First-principles data

When HfCl4 adsorbed on a full inhibitor layer of FC6H4NH2 (bound by FC6H4NH2 + OH* → C6H5NF* + H2O; 3.3 per nm²), less one molecule per cell, on amorphous HfO2 with 6.7 OH per 100 Å² of surface (1.19 nm² supercell) is calculated with transition-state theory on rev-vdW-DF2//r2SCAN+rVV10 (remark: not checked against measurements; one patch of a glass that a learned potential made; with estimated vibrations), the Arrhenius E_a for molecular desorption at 250 °C is 2.29 eV, the log10 k_des (k_des in s⁻¹) for desorption of the intact molecule at 150 °C is -9.1, the log10 k_des (k_des in s⁻¹) for desorption of the intact molecule at 250 °C is -3.9 and the log10 k_des (k_des in s⁻¹) for desorption of the intact molecule at 350 °C is -0.3.